Computed values

1. HfZrNbN3 in #164: DFT-PBEsol atomic volume 11.2 Å^3/atom